Simulation summary

When the nickel platinum selenide NiPt2Se6 (space group #12) is calculated with r²SCAN+rVV10, the Ni 3d partial density of states at the Fermi level per eV per Ni atom is 0.14, the Pt 5d partial density of states at the Fermi level per eV per Pt atom is 0.049 and the Se 4p partial density of states at the Fermi level per eV per Se atom is 0.12.
When CaPd2Sn (space group Pmmn) is calculated with r²SCAN, the Ca 3d partial density of states at the Fermi level per eV per Ca atom is 0.20, the Pd 4d partial density of states at the Fermi level per eV per Pd atom is 0.22, the Sn 5s partial density of states at the Fermi level per eV per Sn atom is 0.044 and the Sn 5p partial density of states at the Fermi level per eV per Sn atom is 0.58.
When La13Al2 (space group P-1) is calculated with r²SCAN, the La 5d partial density of states at the Fermi level per eV per La atom is 0.97, the La 4f partial density of states at the Fermi level per eV per La atom is 0.11 and the Al 3p partial density of states at the Fermi level per eV per Al atom is 0.41.
We ran r²SCAN on Sr2Cu3AgSb4 (space group P-4m2) and found that its Sr 4d partial density of states at the Fermi level per eV per Sr atom is 0.19, its Cu 3d partial density of states at the Fermi level per eV per Cu atom is 0.15, its Ag 4d partial density of states at the Fermi level per eV per Ag atom is 0.096, its Sb 5s partial density of states at the Fermi level per eV per Sb atom is 0.033 and its Sb 5p partial density of states at the Fermi level per eV per Sb atom is 0.49.
We ran r²SCAN+rVV10 on NbNiSe2 (space group P21/c) and found that its Ni 3d partial density of states at the Fermi level per eV per Ni atom is 0.28, its Nb 4d partial density of states at the Fermi level per eV per Nb atom is 0.62 and its Se 4p partial density of states at the Fermi level per eV per Se atom is 0.099.
When Ba2RhCuZn6 (space group Fm-3m) is calculated with r²SCAN, the Ba 5d partial density of states at the Fermi level per eV per Ba atom is 0.89, the Rh 4d partial density of states at the Fermi level per eV per Rh atom is 0.35, the Cu 3d partial density of states at the Fermi level per eV per Cu atom is 0.038 and the Zn 3d partial density of states at the Fermi level per eV per Zn atom is 0.005.
When SnZn2Ir2RhY3 (space group #38) is calculated with r²SCAN, the Y 4d partial density of states at the Fermi level per eV per Y atom is 0.71, the Rh 4d partial density of states at the Fermi level per eV per Rh atom is 0.56, the Ir 5d partial density of states at the Fermi level per eV per Ir atom is 0.43, the Zn 3d partial density of states at the Fermi level per eV per Zn atom is 0.011, the Sn 5s partial density of states at the Fermi level per eV per Sn atom is 0.048 and the Sn 5p partial density of states at the Fermi level per eV per Sn atom is 0.78.
When the titanium rhodium antimonide Ti6RhSb2 (space group #189) is calculated with r²SCAN, the Ti 3d partial density of states at the Fermi level per eV per Ti atom is 0.95, the Rh 4d partial density of states at the Fermi level per eV per Rh atom is 0.26, the Sb 5s partial density of states at the Fermi level per eV per Sb atom is 0.004 and the Sb 5p partial density of states at the Fermi level per eV per Sb atom is 0.040.
We ran r²SCAN on V5Ir (space group Cmmm) and found that its V 3d partial density of states at the Fermi level per eV per V atom is 0.66 and its Ir 5d partial density of states at the Fermi level per eV per Ir atom is 0.20.
We ran r²SCAN+rVV10 on CrSiTe4 (space group #12) and found that its Cr 3d partial density of states at the Fermi level per eV per Cr atom is 0.15, its Si 3p partial density of states at the Fermi level per eV per Si atom is 0.053, its Te 5s partial density of states at the Fermi level per eV per Te atom is 0.007 and its Te 5p partial density of states at the Fermi level per eV per Te atom is 0.35.
When La3Ni4 (space group Cmcm) is calculated with r²SCAN, the La 5d partial density of states at the Fermi level per eV per La atom is 0.63, the La 4f partial density of states at the Fermi level per eV per La atom is 0.064 and the Ni 3d partial density of states at the Fermi level per eV per Ni atom is 0.50.
We ran r²SCAN on SrCaAg2 (space group P4/mmm) and found that its Sr 4d partial density of states at the Fermi level per eV per Sr atom is 1.09, its Ca 3d partial density of states at the Fermi level per eV per Ca atom is 0.76 and its Ag 4d partial density of states at the Fermi level per eV per Ag atom is 0.033.